DFT results

Ir3 Mo2 Zn1 (#123)
functional: OFR2
volume: 14.3 Å³/atom

SiO2 (P6322), -2% uniaxial strain along [1-100]
functional: r2SCAN meta-GGA
remark: doubtful
hole mass (harmonic mean over directions): 1.692 m_e

Ba1 Cl1 Cs2 I3 (#71)
functional: GGA-PBEsol
lowest optical phonon at the zone centre (negative if imaginary): -47.56 cm⁻¹

Mg2 Pb1 Se4 Sn1 (#25)
functional: r2SCAN meta-GGA
calculated band gap: 0.96 eV

Al4 Ca1 Cd1 Ge2 (#166)
functional: PET-OMat-S (machine-learned potential)
lowest optical phonon at the zone centre (negative if imaginary): 22.32 cm⁻¹

PtCoO2 delafossite, uniaxial strain ε = +3% along [0001]
functional: AM05
density of states within about 0.2 eV of the Fermi level: 0.299 states/eV per atom
mean Fermi velocity: 4.448 10⁵ m/s
energy relative to the unstrained cell: 14.98 meV/atom
uniaxial stress, positive in tension: 15.06 GPa

Nb1 Ni2 (#71)
functional: SOGGA
volume: 12.5 Å³/atom

Ba1 O8 Pd4 (#166), same cell size and shape as BaNi4O8
functional: HSE06 hybrid DFT
remark: doubtful: a missing or small moment may come from starting with too little spin, or none
calculated band gap: 0.00 eV

Co1 In3 Ir2 (#164), same cell size and shape as CoNi2In3
functional: rVV10
magnetic moment: 0.14 μB/atom

Ac1 Cl4 K1 (#227)
functional: GGA-PBEsol
electron effective mass: 0.99 m_e

S4 Se6 Sn5 (#156)
functional: r2SCAN+D3(BJ)
hole mass (harmonic mean over directions): 0.590 m_e

Cu1 Ga3 Ni1 Pd1 Y3 (#174)
functional: TM
formation energy: -0.68 eV/atom